First-principles data

Crystal, Case, Theory, Remark, Binding energy (positive if bound) relative to 2 separate atoms of interstitial H 6.2 Å into the orthorhombic Hf0.5Zr0.5O2 (Fermi level at mid-gap of orthorhombic Hf0.5Zr0.5O2) [eV]
missing oxygen atom with 2 added hydrogen atoms near the interface of o-Hf0.5Zr0.5O2(100) on a-SiO2, located 3.0 Å inside the orthorhombic Hf0.5Zr0.5O2 layer from interface 1, DFT-r2SCAN, one site in one model; a nearby site is lower; a lower state of another sort isn't counted; not checked against measurements, 0.43